First-principles data

crystal, symmetry, method, permittivity at 633 nm (ε1), permittivity at 633 nm (ε2)
TiZn6Al, "Cmmm, No. 65", r2SCAN, -2.9, 36
YB2C, Pbam, r2SCAN, 0.15, 8.5
FeCo3, "Imma, No. 74", r2SCAN, -0.64, 15
Y2Pt3AlSi4, "P-4m2, No. 115", r2SCAN, 4.1, 15
La6In5Sn, "Immm, No. 71", r2SCAN, -6.3, 20
Ca8Mg2Zn, "C2/m, No. 12", r2SCAN, -8.4, 5.5
CaPd3Cu8, P3m1, r2SCAN, -7.0, 22
CaRh2Ga2, "P4/nmm, No. 129", r2SCAN, -8.9, 18
Ti2MnPt, "P4/mmm, No. 123", r2SCAN, -3.8, 14
Ca3Mg8Zn3, "Immm, No. 71", r2SCAN, -17, 9.8
ZrTa3N6, P21/m, r2SCAN, 9.8, 3.9
TiNbP, Pnma, r2SCAN, 2.6, 27